Calculated properties

According to r2SCAN meta-GGA, ZrGa2Si in I4/mmm has an energy of formation of -0.39 eV/atom.

According to r2SCAN meta-GGA, orthorhombic TiSi3 in Cmcm has an energy of formation of -0.34 eV/atom.

According to r2SCAN meta-GGA, monoclinic ScTi3N5 in Cm has an energy of formation of -1.73 eV/atom.

According to r2SCAN meta-GGA, ZrGe7 in Pmma has an energy of formation of 0.18 eV/atom.

According to r²SCAN+rVV10, trigonal Ni4AlPSe4 in P-3m1 has an energy of formation of -0.55 eV/atom.

According to r2SCAN meta-GGA, monoclinic Sr2MgIn2N4 in P21/m has an energy of formation of -0.56 eV/atom.

At the r2SCAN meta-GGA level, orthorhombic Ta3B in Pmmm shows an energy of formation of -0.44 eV/atom.

At the r²SCAN+rVV10 level, triclinic KGa2Te6Cl9 in P1 shows an energy of formation of -0.98 eV/atom.